trigonal Ti3TaGa2C2 (P3m1, no. 156) | PBEsol | formation energy from the elements -0.80 eV/atom